crystal & space group & method & r2SCAN gap without the coupling [eV] \\
\hline
Li3Co2H9 & P63/mmc & r2SCAN meta-GGA & 1.43 \\
NaUO2(AsO4) & P-1 & r2SCAN meta-GGA & 2.47 \\
PbAuAsO4 & P2/c & r2SCAN meta-GGA & 1.51 \\
C22H18Ag4N4O8 & P-1 & r2SCAN meta-GGA & 1.90 \\